ZrN (space group Fm-3m), hydrostatic tensile loading; DFT-PBEsol; σ_hyd (tensile, mean linear strain 0.8%): 6.10 GPa; σ_hyd (tensile, mean linear strain 2%): 14.0 GPa; σ_hyd (tensile, mean linear strain 4%): 24.5 GPa; σ_hyd (tensile, mean linear strain 6%): 32.1 GPa
Co (space group P63/mmc), in hydrostatic tension; DFT-PBEsol (remark: past the first instability in PBEsol); σ_hyd (tensile, mean linear strain 20%): 35.8 GPa